First-principles data

Bi2GaPt5Cs (P4/mmm, tetragonal)
functional: r2SCAN+rVV10
average volume per atom: 22.6 Å³/atom